Calculated properties

| compound | theory | remark | per-path rate constant for interlayer exchange down the step at 25 °C [s⁻¹] | per-path rate constant for interlayer exchange down the step at 100 °C [s⁻¹] | per-path rate constant for interlayer exchange down the step at 250 °C [s⁻¹] | per-path rate constant for interlayer exchange down the step at 400 °C [s⁻¹] |
|---|---|---|---|---|---|---|
| single Cu adatom at a B-type step on Cu(111) with Ge in every other edge site | transition-state theory on r2SCAN+rVV10 | this method missed its lab check on barriers; the added element's arrangement is assumed; the prefactor is assumed, and may be tenfold off; only a scale, as the barrier is under 3 kT | 2.4e+11 | 3.8e+11 | 6.2e+11 | 8.2e+11 |